DFT results

formula; symmetry; case; theory; result
Mo (molybdenum); Im-3m; randomly distributed substitutional Ta on Mo sites, defect-to-lattice-site ratio 6.0:100; DFT (PBEsol); "typical Ta–Ta nearest-neighbor distance 3.23 angstrom; typical shortest Ta–Mo distance for each Ta atom 2.71 angstrom; typical Mo–Mo nearest-neighbor distance 2.69 angstrom"
TiSi2; Fddd; randomly placed Ta atoms on Ti sites, 11.9 per 100 lattice sites, or 36% of the Ti sites; DFT (PBEsol); "typical Ta–Ta nearest-neighbor distance 3.19 angstrom; typical shortest Ta–Ti distance for each Ta atom 3.19 angstrom; typical shortest Ta–Si distance for each Ta atom 2.57 angstrom; typical Ti–Ti nearest-neighbor distance 3.19 angstrom; typical shortest Ti–Si distance for each Ti atom 2.53 angstrom; typical Si–Si nearest-neighbor distance 2.51 angstrom"